ωB97M-V/SMD//B3LYP-D4 run on the aqueous cleavage of the Zr-O bond of Zr(OH)3-OZr(OH)3 (a cluster model of ZrO2) by HCl, 3 further explicit waters, etchant at 1 mol/L, its parts already together, a path on which the metal first binds the new group (remark: this method missed its lab check; the metal has fewer neighbors than in many solids, so may react far more easily than its film; the metal may hold too few waters; ωB97M-V's barriers on metals are below measured ones; forms with a further bridge, which can be much lower, were left out) finished: gas-phase ΔEel part of the activation Gibbs energy at 25 °C = 78.0 kJ/mol, ΔΔG‡_solv (continuum model, 25 °C) = -26.5 kJ/mol, ZPE contribution to ΔG‡ at 25 °C = -2.5 kJ/mol, finite-temperature enthalpy correction to the Gibbs free energy barrier (without ZPVE) at 25 °C = -2.9 kJ/mol, −TΔ‡S (25 °C) = 4.2 kJ/mol
r2SCAN-D4//ωB97X-D3(BJ) run on gas-phase dissociative electron attachment e⁻ + GaH2(SMe) → GaH(SMe)⁻ + H (remark: not checked against measurements) finished: thermochemical threshold Eth(0 K) = 1.63 eV
rev-vdW-DF2 run on cyclo-C(CHCH2)CHCHCHCHCH adsorbed on Mo(111) finished: shortest C-Mo distance (adsorbate C, surface Mo) = 2.20 Å, longest C–C bond in the adsorbed species = 1.47 Å
r2SCAN+rVV10 run on amorphous SiO2 with 4.1 OH per nm², SiH3Cl adsorbed, 1.45 nm² cell (remark: one patch of a glass that a learned potential made; the slab has a lower form) finished: nearest-neighbor distance from the molecule's Si to surface O = 3.05 Å, Bader net charge of the adsorbate = 0.01 e
DFT-HSE06 run on O vacancy with added N near the amorphous HfO2/amorphous In3GaZn2O8 interface, in the amorphous In3GaZn2O8, 0.5 Å away from interface 2 (remark: one site in one model; one charge is only metastable; the glass itself may hold the carrier; this method missed its lab check) finished: (+1/0) charge transition level above the a-In3GaZn2O8 VBM = 2.39 eV
harmonic transition-state theory on optB88-vdW//rev-vdW-DF2 run on loss of one H atom from adsorbed SiH2 to the surface, forming SiH* and H*, on Si-terminated Mo5Si3(110) (remark: the same calculation in rev-vdW-DF2 missed its lab check on barriers) finished: lg(k_fwd/s⁻¹) at 200 °C = 8.8, lg(k_fwd/s⁻¹) at 300 °C = 9.4, lg(k_fwd/s⁻¹) at 400 °C = 9.9, log10 of the site-normalized backward rate constant in s⁻¹ at unit coverages, 300 °C = 7.5
ωB97M-V//PBE0-D3(BJ) run on gaseous VF3 finished: E(BS singlet) − E(triplet) = 32.1 kJ/mol
DFT-HSE06 run on body-centered tetragonal niobium dioxide (I4_1/a, #88), S(O), 16f position, CN = 3 (Nb), average neighbour distance 2.04 Å (remark: this charge state isn't settled) finished: S–Nb nearest-neighbour bond length for charge +2 = 2.34 Å, magnitude of the S displacement from its lattice site for defect charge +2 = 0.12 Å, S–Nb nearest-neighbour bond length for charge 0 = 2.35 Å, magnitude of the S displacement from its lattice site for defect charge 0 = 0.12 Å
r2SCAN+rVV10 on rev-vdW-DF2 geometries run on unmodified gold (111), ordered monolayer of the thiol C6HF5S (R-SH → RS* + ½ H2, R = pentafluorophenyl) (remark: this kind of calculation missed its lab check; without the metal adatoms that real thiolates bind; without the herringbone reconstruction) finished: surface density that minimises the energy per adsorbed molecule (2.75, 3.43 and 3.92 compared) = 3.43 molecules/nm²
HSE06 on r2SCAN geometries run on amorphous 1:1:2 indium-gallium-zinc oxide, Zn atom (neighbours O at 1.82, 1.89 and 1.95 Å; nearest metal Zn at 2.68 Å; 3.0 Å from the defect) at an O vacancy (charge +2; the missing O was bonded to 2 In and 2 Zn; nearest metals Zn at 2.0 Å, In at 2.4 Å, In at 2.4 Å, Zn at 3.0 Å and Ga at 3.4 Å) (remark: such values missed their lab check; a learned potential made the glass; includes a lasting rearrangement of the glass) finished: nuclear quadrupole coupling constant C_Q of ⁶⁷Zn = 55.1 MHz, electric-field-gradient (EFG) asymmetry η = 0.52
DFT-r2SCAN run on Si substituting for Co at the coincidence interface of B20 CoSi(001) with TiN(001), substituting on the most compressed Co site, one antisite atom per 0.77 nm², matched at 4:9 surface cells, rotated by 0°, TiN strained by -2.4% and -2.4% (remark: not checked against measurements; an idealized interface, with no sites tried inside the TiN; the host has moments that may be an artifact; the interface was relaxed in a higher electronic state) finished: segregation energy E_seg (zero: solute substituting in bulk CoSi, negative: bound) = -0.54 eV
PBE0-D3(BJ)//ωB97X-D3(BJ) run on gas-phase dissociative ionization e⁻ + PbMe → Pb⁺ + CH3 + 2 e⁻ (remark: not checked against measurements) finished: thermochemical threshold Eth(0 K) = 8.61 eV